Calculated properties

OH-terminated β-Ga₂O₃(010) with 5.8 terminal OH/nm² plus 5.8 bridging OH/nm², reaction OH* + N2H4 → NHNH2* + H2O (surface group's replacement), 1.37 nm² cell / r2SCAN+rVV10 (remark: not checked against measurements) / adsorption energy before reaction (negative if bound) -1.56 eV / reaction energy (from the separated reactants to the separated products) 0.64 eV / reaction energy (from the separated reactants to the separated products, at the best site found) 0.12 eV / reaction energy (from the separated reactants to the adsorbed products, before desorption) -0.42 eV / desorption energy of the gaseous product 1.06 eV
bare Ta(110), surface Ta atom (bonded to 10 Ta, and to O of the adsorbate; 0.1 Å above the adsorbate-free surface's top heavy atom; one of 2 alike) beside reacted OH (split into O (on Ta) and H (on Ta)), coverage 0.81 per nm² / PBEsol ΔSCF on r2SCAN+rVV10 geometries (remark: other products may be lower) / core-level Ta 4f7/2 binding energy (from the Fermi level, calibrated to one measured line) 22.23 eV / core-level Ta 4f7/2 binding-energy shift (relative to the substrate's own line) 0.66 eV
Fe 2-mer on monolayer hexagonal BN, unreacted with the surface / rev-vdW-DF2 (remark: the same calculation in r2SCAN+rVV10 missed its lab check) / energy of the heaped or upright form less the flat-lying form -0.05 eV
O_i near the a-HfO₂/a-InGaZnO₄ interface, 0.8 Å into the amorphous HfO2 from interface 2, bonded to 1 Hf + 1 In + 1 O at charge 0, bonded to 3 Hf + 1 In at charge -2, Fermi level at the VBM of amorphous InGaZnO4, against O2 molecules / HISS (remark: one site in one model; not checked against measurements) / formation energy (charge 0) 0.64 eV / formation energy (charge -1) 3.67 eV